According to r2SCAN, Si_i in MgZn7Se8 (magnesium zinc selenide) (No. 216) (chemically ordered alloy) has a r_min(Si–Se), charge state q = +2 of 2.59 Å, a r_min(Si–Zn), charge state q = 0 of 2.24 Å and a r_min(Si–Se), charge state q = -1 of 2.27 Å.
At the HSE06 level, Si on Se's site in rock-salt PbSe (Fm-3m) (remark: this charge state isn't settled) shows a r_min(Si–Se), charge state q = +4 of 2.39 Å, a displacement of Si from the lattice site in charge state +4 of 2.56 Å, a r_min(Si–Pb), charge state q = -2 of 2.84 Å and a displacement of Si from the lattice site in charge state -2 of 0.01 Å.